| Compound | Symmetry | Case | Method | Remark | Result |
|---|---|---|---|---|---|
| cleavage of the W–O bond by H3PO4 in water for the WO2(OH)-OWO2OH cluster model of WO3 | - | 1 further explicit water, etchant at 1 mol/L, a path on which the metal first binds the new group | ωB97M-V/SMD//B3LYP-D4 | this method missed its lab check; includes the metal's uptake of water; the metal may hold too few waters; forms with a further bridge, which can be much lower, were left out | electronic energy of the post-reaction complex with respect to the separated reactants -68.5 kJ/mol |
| Al2O3 (amorphous, 7.2 surface OH per nm²) | - | C atom (bonded to H and 2 C; one of 5 alike) of intact adsorbed benzaldehyde, coverage 0.90 per nm² | HSE06 ΔSCF on r²SCAN+rVV10 geometries | not checked against measurements; one small patch, and a learned potential made the glass; the surface is metastable, as it has a lower form; less sure, as electrons probably drifted into a level that the hole pulls down | core-level C 1s binding-energy shift (relative to C bonded to H and 2 C in gaseous benzaldehyde, a mean over 5 such atoms) 0.00 eV |
| (2×1) Si(100) with one chlorine atom chemisorbed on each atom of the surface dimers | - | etch step (*O)2(*SiCl)SiCl + Cl2(g) → (*O)2SiCl2 + *SiCl2 (Cl2 breaking the Si-Si dimer bond; O inserted in two of its back bonds), 1.18 nm² cell | r²SCAN+rVV10 | - | outward dipole moment of the cell at the TS relative to the unreacted surface -0.03 e Å; Δμ_⊥ per cell (initial surface → adsorbed products, outward positive) 0.09 e Å |
| pseudomorphic Si0.5Ge0.5 on Si(001) | - | Si atom (bonded to 2 Si at 2.38 Å and 1 Ge at 2.56 Å; 2.0 Å from the defect's centre; 0.7 Å into the Si from the interface) at a Si vacancy (charge -1; spin moment 1 μB; 0.7 Å into the Si0.5Ge0.5 from the interface) in a stack | PBEsol ΔSCF on HSE06 geometries | atoms' shifts narrowly missed their lab check; one small model of the interface; the frozen core made Si's shifts 12% too large in test molecules; includes this model's interface dipole | initial-state Si 2p CLS vs. the mean line of the defect-free Si0.5Ge0.5 interior 0.26 eV |
| ZrO2 in the tetragonal P42/nmc structure with Y replacing 12.5% of the cations, charge-balanced by vacancies on 3.12% of the O sites | - | clamped to the polar phase's (111) plane at +2% biaxial strain, in its own lowest orientation, one quasi-random Zr28Y4O62 cell | DFT-PBEsol | the same calculation in r2SCAN+rVV10 missed its lab check; the polar phase is strongly distorted; a more distorted form of the stress-free polar phase is lower; the tetragonal cell is distorted, and is tetragonal only on average | ΔE relative to the polar Pca2_1 film -38.2 meV per formula unit |
| α-cristobalite SiO2(101) surface with 4.9 single silanol groups per nm² | - | band of the O-H stretch of OH bonded to Si (the lower in wavenumber of 2 such; one mode per cell) at the reacting site after the step Y-O-H* + HfCl4 → Y-O-HfCl3* + HCl (earlier: YCp3 binds at O-H and loses Cp as CpH, then H2O replaces the grafted group's Cp with OH, releasing CpH (twice)), 1.6 nm² cell | r²SCAN+rVV10 | such values missed their lab check in r2SCAN+rVV10; one OH had gained or lost an atom beforehand, which the equation doesn't show; the product may have lower forms | harmonic frequency 3756 1/cm; Morse-corrected vibrational frequency 3564 1/cm; harmonic band position after H → D exchange 2736 1/cm |
| O2* dissociation to 2 O* on the Rh(211) surface covered with 1.7 EtCp per nm² | - | 1.78 nm² cell | RPBE//rev-vdW-DF2 | any barrier to entering the layer is left out | E_TS relative to the gas-phase reactant -1.57 eV |
| C | Fd-3m | Au on C's site, charge +2, spin 1/2, about C3v symmetry, nucleus: C with 4 C at 1.53 to 1.57 Å, 2.56 Å from the atom with the most spin, mean of 6 alike | PBEsol on HSE06 geometries | - | isotropic HFCC for ¹³C 3.96 MHz; anisotropic ¹³C HFC A_aniso (A∥ = A_iso + 2A_aniso) 1.15 MHz; net unpaired spin inside the atomic Voronoi polyhedron 0.008 electrons |
| unsupported (001) nanosheet comprising 6 cationic layers of orthorhombic Pca21-ZrO2 | - | polar axis c, with 1 × (O²⁻ added on the positive face and O²⁻ taken off on the negative face) per 27 Å² cell, faces named by its polarization as cut | one-shot HSE06 on r²SCAN+rVV10 orbitals and geometries | not checked against measurements; the film left that phase as it relaxed, and what it became depends on the search; rough, as the bare film leaves this phase | (E − E_bare)/N for N charge pairs placed on the film's surfaces 0.000 eV |
| monoclinic hafnium oxide | #14 | substitutional Si on the Hf site adjacent to substitutional Y on the Hf site, charge 0, spin 1/2, about C1 symmetry, nucleus: Hf with 7 O at 2.02 to 2.32 Å, 2.12 Å from the atom with the most spin | PBEsol on HSE06 geometries | a lower, rearranged state exists; the isotropic part lacks core polarization | ¹⁷⁷Hf Fermi contact hyperfine interaction -9.54 MHz; ¹⁷⁷Hf anisotropic hyperfine parameter b (A∥ = a + 2b) 0.64 MHz |
| amorphous In-Ga oxide (In:Ga = 2:1) | - | In atom (with a share of the trapped electrons; neighbours O at 2.12, 2.21, 2.26, 2.31 and 2.48 Å; nearest metal Ga at 2.77 Å; 2.0 Å from the defect) at an O vacancy (charge 0; the missing O was bonded to 2 In and 1 Ga; nearest metals Ga at 1.6 Å, In at 2.0 Å, In at 2.6 Å, In at 3.1 Å and In at 3.4 Å) | LAK ΔSCF on r²SCAN geometries | not checked against measurements; a learned potential made the glass | In 3d BE shift vs. mean In BE of the defect-free film -0.17 eV |
| a shorted capacitor of polar (Pca21) ZrO2 (001) between N-ended ZrN(111) electrodes | - | 8 cation planes thick, rock-salt ZrN strained to fit the film, single domain, polarization counted from cubic fluorite | r²SCAN+rVV10 | not checked against measurements | avg. out-of-plane polar cation–anion offset (bulk) 0.29 angstrom |
| the aqueous cleavage of the Si-Si bond of Si(SiH3)F2-SiH3 (a cluster model of silicon) by OH⁻ | - | no further explicit waters, etchant at 1 mol/L, associative path | r²SCAN-D4/SMD//B3LYP-D4 | this method missed its lab check; with so few waters the separated reactants lie too high, so the etchant seems too reactive | Gibbs energy change ΔG for forming the prereaction complex from the separated reactants at 25 °C 14.9 kJ/mol; free energy of intermediate 1 (adduct) at 25 °C with respect to the separated reactants -112.5 kJ/mol; ΔG_TS2 (Si-Si breaking, T = 25 °C, relative to the free reactants) -77.5 kJ/mol; G_rel of intermediate 2 after bond scission and attachment of a new group to the center (25 °C, reference: separated reactants) -95.4 kJ/mol; free energy of the product complex with respect to the isolated reactants at 25 °C -185.7 kJ/mol |
| zinc-blende gallium arsenide | - | substitutional Ir on the Ga site, charge 0, spin 1, about Cs symmetry | PBEsol on HSE06 geometries | the ground state is unsure | total spin-up minus spin-down population of the As atoms 0.84 electrons; total spin-up minus spin-down population of the Ga atoms 0.43 electrons; total spin-up minus spin-down population of the Ir atoms 0.73 electrons |
| Mo (molybdenum) | #229 | kink in the [-111]-directed step bounding the (211) terrace, unreconstructed, from the vicinal (15 7 10) surface with kinks 8.1 Å apart and terraces 11.6 Å wide, for the Mo atom with 11 neighbours within 3.25 Å | DFT-PBEsol | - | outward displacement from the bulk position normal to the vicinal surface -0.03 angstrom; average change from bulk in the lengths of bonds to neighboring atoms -1.2 %; centre of gravity of the occupied d states referenced to the Fermi energy -2.56 eV |
| amorphous Ga2O3 | - | O atom (bonded to 3 Ga; 2.96 Å from the defect) at an O vacancy holding one H (charge -1; as H on metal; the missing O was bonded to 3 Ga; nearest metals Ga at 1.5 Å, Ga at 1.7 Å, Ga at 2.0 Å, Ga at 3.1 Å and Ga at 3.3 Å) | LAK on r²SCAN geometries | such values missed their lab check; a learned potential made the glass; metals trap two of the electrons | ¹⁷O C_Q 3.60 MHz |